First-principles data

r2SCAN + Landauer transport run on interstitial O at the asymmetric 52.2° grain boundary (3 -4 0)/(2 -11 10) (Σ75) in CsCl-type RuAl, site ranked 66 of 127 from the most stable by a learned potential, 0.75 solute atoms per nm² (remark: this method missed its lab check on pure metals' clean boundaries) finished: increase in resistance-area product over the clean boundary = 0.011 fΩ m², RA product = 1.35 fΩ m², mean electron reflection probability for incidence from the (3 -4 0) grain = 64.7 %, mean electron reflection probability for incidence from the (2 -11 10) grain = 64.8 %, conductance per area from the Landauer formula = 0.4792 ×10¹⁵ S/m²
r2SCAN + Landauer transport run on Ru at the Σ11 (113)[1-10] STGB of Ir (fcc), Ir-site substitution, solute areal density 2.72 nm⁻² (remark: this method missed its lab check on pure metals' clean boundaries; the solute hardly binds there; the solute's site lies off the boundary plane; may not be converged) finished: increase in resistance-area product over the clean boundary = 0.015 fΩ m², RA product = 0.299 fΩ m², mean electron reflectance = 37.9 %, conductance per area from the Landauer formula = 1.266 ×10¹⁵ S/m²
r2SCAN + Landauer transport run on titanium at the symmetric [001] tilt boundary Σ13 (510) of bcc molybdenum, Mo-site substitution, solute areal density 3.95 nm⁻² (remark: this method missed its lab check on pure metals' clean boundaries; may not be converged) finished: increase in resistance-area product over the clean boundary = 0.097 fΩ m², RA product = 0.685 fΩ m², mean electron reflectance = 45.8 %, conductance per area from the Landauer formula = 0.6690 ×10¹⁵ S/m²
r2SCAN + Landauer transport run on NiAl (CsCl prototype) with Al replaced by Ti at the Σ5 [001](310) STGB, solute coverage 3.86 atoms/nm² (remark: this method missed its lab check on pure metals' clean boundaries; the solute changed the boundary's structure; may not be converged) finished: increase in resistance-area product over the clean boundary = 0.324 fΩ m², RA product = 0.898 fΩ m², mean electron reflectance = 47.4 %, conductance per area from the Landauer formula = 0.5273 ×10¹⁵ S/m²
r2SCAN + Landauer transport run on Si at the (10-12)[1-210] symmetric tilt grain boundary in hcp Ru, Ru-site substitution, solute areal density 2.92 nm⁻² (remark: this method missed its lab check on pure metals' clean boundaries; may not be converged) finished: increase in resistance-area product over the clean boundary = 0.017 fΩ m², RA product = 0.561 fΩ m², mean electron reflectance = 49.4 %, conductance per area from the Landauer formula = 0.8801 ×10¹⁵ S/m²
LDA + Landauer transport run on Co-doped Σ9 (221)[1-10] symmetric tilt grain boundary in fcc Cu, Cu-site substitution, solute areal density 1.3 nm⁻² (remark: the same calculation in r2SCAN missed its lab check on pure metals' clean boundaries; the solute hardly binds there; the solute's site lies off the boundary plane; what a magnetic solute adds depends strongly on the functional; may not be converged) finished: increase in resistance-area product over the clean boundary = 0.111 fΩ m², RA product = 0.352 fΩ m², mean electron reflectance = 28.7 %, conductance per area from the Landauer formula = 0.8138 ×10¹⁵ S/m²
LAK + Landauer transport run on interstitial H solute at the (101) twin grain boundary in C54-type TiSi2, 1.24 nm⁻² solute, setting a < b < c (remark: the same calculation in r2SCAN missed its lab check on pure metals' clean boundaries; the solute hardly binds there; the solute's site lies off the boundary plane; may not be converged) finished: increase in resistance-area product over the clean boundary = 0.103 fΩ m², RA product = 1.07 fΩ m², mean electron reflectance = 40.9 %, conductance per area from the Landauer formula = 0.3827 ×10¹⁵ S/m²
r2SCAN + Landauer transport run on substitutional Mn on Al sites at the Σ5 (210)[001] STGB in L1₂ Al3Sc, solute coverage 2.68 atoms/nm² (remark: this method missed its lab check on pure metals' clean boundaries; what a magnetic solute adds depends strongly on the functional; may not be converged) finished: increase in resistance-area product over the clean boundary = 0.78 fΩ m², RA product = 2.32 fΩ m², mean electron reflectance = 57.2 %, conductance per area from the Landauer formula = 0.2466 ×10¹⁵ S/m²
LAK + Landauer transport run on interstitial O at the Σ17 (1 -5 5)/(-7 -1 1) asymmetric grain boundary (61.9°) in fluorite CoSi2, site at rank 2 of 77 in descending stability according to a machine-learned interatomic potential, solute atoms per area 0.99 nm⁻² (remark: the same calculation in r2SCAN missed its lab check on pure metals' clean boundaries; may depend on the cell's size; may not be converged) finished: increase in resistance-area product over the clean boundary = 0.26 fΩ m², RA product = 3.35 fΩ m², mean electron reflection probability for incidence from the (1 -5 5) grain = 72.8 %, mean electron reflection probability for incidence from the (-7 -1 1) grain = 72.4 %, conductance per area from the Landauer formula = 0.2165 ×10¹⁵ S/m²
r2SCAN + Landauer transport run on NiSi (MnP-type) (101) twin GB with O interstitials, solute coverage 0.99 atoms/nm² (remark: this method missed its lab check on pure metals' clean boundaries; a lower structure may exist; may not be converged) finished: increase in resistance-area product over the clean boundary = 0.34 fΩ m², RA product = 2.02 fΩ m², mean electron reflectance = 55.7 %, conductance per area from the Landauer formula = 0.2762 ×10¹⁵ S/m²
PBEsol + Landauer transport run on titanium substituted on the Cu sublattice at the symmetric (101)[010] tilt grain boundary in θ-CuAl2, solute coverage 1.08 atoms/nm² (remark: the same calculation in r2SCAN missed its lab check on pure metals' clean boundaries; a lower structure of the clean boundary exists; may not be converged) finished: increase in resistance-area product over the clean boundary = 0.166 fΩ m², RA product = 0.803 fΩ m², mean electron reflectance = 44.8 %, conductance per area from the Landauer formula = 0.5581 ×10¹⁵ S/m²
r2SCAN + Landauer transport run on Si substituting for Mo at the asymmetric 60° grain boundary (-9 3 4)/(-5 -1 20) in C11b MoSi2, lowest arrangement found, 6.63 antisite atoms per nm² (remark: this method missed its lab check on pure metals' clean boundaries; includes any change in the boundary's own structure; a lower structure may exist; sensitive to the cell, as the crystal has few channels) finished: increase in resistance-area product over the clean boundary = 9.3 fΩ m²